| crystal | case | functional | Mn 3d contribution to the orbital from which the electron is removed in vertical ionisation [%] | C 2p contribution to the orbital from which the electron is removed in vertical ionisation [%] | O 2p contribution to the orbital from which the electron is removed in vertical ionisation [%] | r_rms (ionized orbital, vertical ionization) [Å] |
|---|---|---|---|---|---|---|
| gaseous MnCp(CO)2(NCMe) | name: (acetonitrile)dicarbonyl(cyclopentadienyl)manganese | ωB97M-V//ωB97X-D3(BJ) | 75 | 18 | 5 | 1.5 |